First-principles data

DFT-r2SCAN gives LaZnIn2 [Cmcm] an enthalpy of formation of -0.55 eV/atom. DFT-r2SCAN predicts that Ga1 Mn1 V6 [Pm-3] has an enthalpy of formation of -0.17 eV/atom. DFT-r2SCAN gives Cu1 Er1 Sn1 [P63/mmc] an enthalpy of formation of -0.61 eV/atom. DFT-r2SCAN gives Sr3Sn2 [P43212] an enthalpy of formation of -0.74 eV/atom.